Computed values

Calculations on In4AlAs2Sb3 [Cm, No. 8] with MACE-MPA-0+D3(BJ) (machine-learned potential) yield a transverse speed of sound in a polycrystal of 1.877 km/s and an elastic Debye temperature of 200.0 K.
With PET-OMat-S (machine-learned potential), we obtain for Ca4Cd4Si3Ge [I4mm, No. 107] a transverse speed of sound in a polycrystal of 2.560 km/s and an elastic Debye temperature of 294.3 K.
With PBEsol, we obtain for Ta4As3P5 [P1, No. 1] a transverse speed of sound in a polycrystal of 3.496 km/s and an elastic Debye temperature of 453.4 K.
Calculations on PtZnAu2 [I4/mmm, No. 139] with PBEsol yield a transverse speed of sound in a polycrystal of 1.587 km/s and an elastic Debye temperature of 213.1 K.
Calculations on GaAl3PN3 [Pm, No. 6] with r²SCAN yield a transverse speed of sound in a polycrystal of 5.125 km/s and an elastic Debye temperature of 728.1 K.
Calculations on RbLi2BiBr5Cl [P1, No. 1] with PBEsol yield a transverse speed of sound in a polycrystal of 1.322 km/s and an elastic Debye temperature of 136.6 K.
With EAM (force field), we obtain for Ag3PdNi [P2/m, No. 10] a transverse speed of sound in a polycrystal of 1.937 km/s and an elastic Debye temperature of 260.3 K.
With PBEsol, we obtain for GeSi7 [Amm2, No. 38] a transverse speed of sound in a polycrystal of 4.697 km/s and an elastic Debye temperature of 567.1 K.
Calculations on Sc3Hf2ZrP6 [C2/m] with MACE-MPA-0 (machine-learned potential) yield a transverse speed of sound in a polycrystal of 3.731 km/s and an elastic Debye temperature of 467.4 K.
With PET-MAD-S 1.6 (machine-learned potential), we obtain for HgAlTlSnBr4 [Cm, No. 8] (remark: doubtful: it relaxed to a cell whose proportions differ from the given one's by over 8%) a transverse speed of sound in a polycrystal of 1.100 km/s and an elastic Debye temperature of 114.7 K.
With PBEsol, we obtain for Ba2MgBi2 [Cmc21, No. 36] a transverse speed of sound in a polycrystal of 1.603 km/s and an elastic Debye temperature of 156.6 K.
With PET-OMAD-S (machine-learned potential), we obtain for Bi4AsPSe3S [Cm, No. 8] a transverse speed of sound in a polycrystal of 1.557 km/s and an elastic Debye temperature of 174.8 K.
With LDA, we obtain for Cu2CdSiS2Te2 [C2, No. 5] a transverse speed of sound in a polycrystal of 2.261 km/s and an elastic Debye temperature of 268.3 K.
With PET-OMat-S (machine-learned potential), we obtain for HfTi2Fe6Sn3 [Immm, No. 71] a transverse speed of sound in a polycrystal of 3.313 km/s and an elastic Debye temperature of 452.8 K.
With PET-MAD-S 1.6 (machine-learned potential), we obtain for Ti4As4TeSe3 [C2] a transverse speed of sound in a polycrystal of 3.110 km/s and an elastic Debye temperature of 385.7 K.
Calculations on In2GaAl2P5 [I-4m2] with PBEsol yield a transverse speed of sound in a polycrystal of 3.266 km/s and an elastic Debye temperature of 385.2 K.